Simulation summary

Within hybrid DFT (HSE06), ScSeBr (space group Pmmn) is found to have a calculated energy gap of 2.3 eV.

alpha-tantalum hemicarbide (space group P-3m1) was studied in DFT (PBE), where its crystallographic density Dx equals 14.83 g/cc, its energy relative to the most stable decomposition products equals -112 meV/atom, its cohesive energy equals 8.66 eV atom⁻¹ and its D(EF) equals 0.22 per eV per atom. When it is measured, the density is 15.1 g/cm³ (298 K). When Ta2C (hexagonal) is measured, the cohesive energy is 8.58 eV per atom (atomization energy from thermochemical data at 298 K).